DFT results

Q: What does r2SCAN give for Si replacing Sc at the Σ11(113)[1-10] symmetric tilt GB of L1_2-Al3Sc (substitutional at the most open Sc site, one solute per 1.11 nm²) (remark: not checked against measurements; the solute relaxes over 1 Å off that site)?
A: The bulk-to-segregation-site energy difference for the solute, substitutional in bulk Al3Sc as reference (negative = exothermic segregation) is -0.37 eV.